Computed values

LuMg₅ (No. 123); PET-MAD-S 1.6 (machine-learned potential); energy of formation: -0.02 eV per atom